Simulation summary

| Compound | Space group | System | Functional | Remark | Result |
|---|---|---|---|---|---|
| a single Rh adatom at a B step (with a triangular microfacet), with Ni in every second site of its edge, of Rh(111) | - | - | GGA-PBEsol | the same calculation in r2SCAN+rVV10 missed its lab check on metal adatoms; functionals disagree on its spin; the added element's arrangement is assumed | adsorption energy at the step's foot, from the free atom (negative if bound) -5.914 eV |
| the gas-phase dissociation SnH2Ph⁺ → SnH2 + Ph⁺ | - | - | ωB97M-V//ωB97X-D3(BJ) | not checked against measurements | dissociation energy at 0 K 3.50 eV |
| Al3Li | Pm-3m | Al vacancy | PBEsol + defect scattering theory | not checked against measurements | residual resistivity in the dilute limit 5.99 μΩ cm per at.% |
| [MoO(NH2OH)(OH)3] in water | - | distorted square pyramidal, doublet, ligand bound by 1 O on N, protonated at amine N; ligand, in any protonation state: hydroxylamine | ωB97M-V/SMD//B3LYP-D4 with no outer waters | - | intrinsic atomic orbital charge on Mo 1.81 e; intrinsic atomic orbital charge on the NH2OH ligand 0.30 e; mean intrinsic atomic orbital charge per hydroxide ligand -0.49 e; intrinsic atomic orbital charge on the oxo ligand -0.66 e; intrinsic atomic orbital charge on the most positive H 0.402 e; spin population on Mo 0.98 |